DFT results

formula, symmetry, theory, highest Γ-point phonon frequency of the simulation cell [cm⁻¹], "E_mix (ref. Ca2Mg3Ga and Sr2Mg3Ga, both R-3m) [meV per atom]"
rhombohedral SrCaMg3Ga, "R3m, No. 160", PET-OMat-S (machine-learned potential), 298.3, 1.584